Simulation summary

tetragonal Rb$_2$NiMnCl$_6$ in P4/mmm, #123, transition: Néel; r2SCAN+U+rVV10 fit to orders, mean field; mean-field Néel temperature T_N from energy mapping 345 K
orthorhombic BiCoO$_3$ in Pbcm, #57, transition: Néel; r2SCAN+U fit to orders, mean field; mean-field Néel temperature T_N from energy mapping 605 K
orthorhombic CoF$_3$ in Cmmm, #65, transition: Néel; r2SCAN+U fit to orders; mean-field Néel temperature T_N from energy mapping 888 K; Weiss temperature θ from a fit to spin-configuration energies -1000 K; spin-wave bandwidth (total-energy mapping method) 114 meV; spin-wave velocity (total-energy mapping) 38.2 km/s
rhombohedral FeF$_3$ in R-3c, #167, transition: Néel; r2SCAN+U fit to orders, mean field; mean-field Néel temperature T_N from energy mapping 531 K
cubic ordered Cs$_{0.5}$Rb$_{0.5}$TcCl$_3$ in Fm-3m, #225, transition: Néel; r2SCAN+rVV10 fit to orders, mean field; mean-field Néel temperature T_N from energy mapping 955 K
rhombohedral LaFeO$_3$, transition: Néel; r2SCAN fit to orders, mean field; mean-field Néel temperature T_N from energy mapping 1155 K
orthorhombic Gd$_2$OsO$_7$ in Cmcm, #63, transition: Néel; r2SCAN fit to orders; mean-field Néel temperature T_N from energy mapping 12 K; Weiss temperature θ from a fit to spin-configuration energies -16 K; spin-wave bandwidth (total-energy mapping method) 1 meV; spin-wave velocity (total-energy mapping) 0.2 km/s
tetragonal Mn$_4$TlP$_3$ in P4/mmm, #123, transition: Néel; r2SCAN fit to orders, mean field; mean-field Néel temperature T_N from energy mapping 1113 K
tetragonal Mn$_2$GeO$_6$ in P4$_2$/mnm, #136, transition: Néel; r2SCAN+U fit to orders, mean field; mean-field Néel temperature T_N from energy mapping 74 K